Simulation summary

Q: What does DD-PBE0 give for N occupying the oxygen site in underdense a-InGaZnO₄ (ρ = 4.75 g cm⁻³) (first shell of the O site before the defect is introduced: Ga at 1.83 Å, In at 2.10 and 2.21 Å) (remark: a learned potential made the glass; not checked against measurements, and a related check on crystals missed; a single hole may be bound too weakly; one site in one model)?
A: The transition level below conduction band (+1/0) is 2.51 eV, the transition level below conduction band (0/-1) is 1.09 eV, the transition level above valence band (+1/0) is 1.61 eV and the transition level above valence band (0/-1) is 3.03 eV.